First-principles data

| Formula | Symmetry | System | Method | Remark | Result |
|---|---|---|---|---|---|
| ThCu2Ge2 | I4/mmm | in the ThPt2Ge2 lattice | r2SCAN+SOC | - | N(E) within ~0.2 eV of E_F 0.275 states/eV per atom |
| CuAu-I ordered GaInAs2 | P-4m2 | +1% isotropic strain within the (001) plane | DFT-LDA | - | energy relative to the unstrained structure 1.439 meV atom⁻¹; average in-plane normal stress (+ tensile, − compressive) 0.916 GPa |
| TlCdVF6 | P4_2nm | - | r²SCAN | - | highest spin magnetic moment among all atomic sites 1.860 μ_B |
| LaBiAl2O6 | P4/mmm | - | DFT-LDA | doubtful | directional harmonic mean hole mass ⟨1/m_h*⟩⁻¹ 1.174 m_e |
| ε-vanadyl phosphate | Cc | - | GGA-PBE | doubtful: it includes the strain energy of another functional's geometry | energy difference ΔE with respect to the C2/c phase -72.16 meV atom⁻¹ |
| CoAu2Cu | C2/m | - | GGA-PBEsol | - | formation energy 0.22 eV per atom |
| TiMo3S4Se4 | Pmm2 | +2% isotropic strain within the (010) plane | r2SCAN+rVV10 | - | volume per atom 20.2 Å³ per atom |
| Sr2ScNbO6 | I4/m | - | rVV10 | doubtful | effective mass of electrons 0.78 m_e |
| RbLiSr2Cl6 | P4/mmm | at 3 GPa | RPBE | - | volume per atom 33.8 Å³ per atom |
| GaB5P3As3 | P3m1 | +1.5% uniaxial deformation along [0001] | GGA-PBEsol | - | N(E) within ~0.4 eV of E_F 0.194 states/eV per atom |
| GeSiO4 | C2 | +3% biaxial strain in the (001) plane | GGA-PBE | - | cell parameter a 5.324 Å; lattice constant b 9.066 Å; lattice parameter c 8.473 Å; density 2.677 g/cm³; mean NN distance 1.666 Å; minimum distance from Ge to its nearest neighbors 1.757 Å |
| YLuSi2O7 | C2 | - | GGA-PBEsol | - | directional harmonic mean hole mass ⟨1/m_h*⟩⁻¹ 2.574 m_e; Voigt–Reuss–Hill shear modulus 62.33 GPa; VRH Young's modulus 164.0 GPa; Poisson's ratio ν_H in the Hill approximation 0.316; polycrystalline longitudinal sound velocity 6.730 km s⁻¹ |